DFT results

- bare TiN(100) versus amorphous Si3N4 with 4.3 NH2 and 4.3 NH per nm², initial uptake of SiH3(NSi2H6) with no inhibitor, precursor at 10 Pa: transition-state theory on rev-vdW-DF2//r²SCAN+rVV10 (no better than guessing on published processes) (remark: this method missed its lab check on sticking probabilities; first steps on ideal surfaces, not a film's selectivity; one patch of a glass that a learned potential made; the limits are for a further step that takes 1 s or no time; the slab has a lower form; this approach missed its lab check on selectivity; uptake on Si3N4 may be too low; uptake on TiN(100) may be too high) lower-bound estimate of the decadic logarithm of the uptake-rate ratio of TiN(100) to Si3N4 at 150 °C 8.3, lower-bound estimate of the decadic logarithm of the uptake-rate ratio of TiN(100) to Si3N4 at 250 °C 6.3, lower-bound estimate of the decadic logarithm of the uptake-rate ratio of TiN(100) to Si3N4 at 350 °C 5.0, upper limit of log10 of the uptake rate on TiN(100) over that on Si3N4 at 150 °C 9.9